Computed values

| crystal | space group | method | E$_{hull}$ [meV/atom] | E$_{coh}$ per atom [eV per atom] | ρ [g/cm³] |
|---|---|---|---|---|---|
| MgAgCl$_{4}$ | P2$_{1}$/c | r2SCAN+rVV10 | 27 | 3.08 | 3.33 |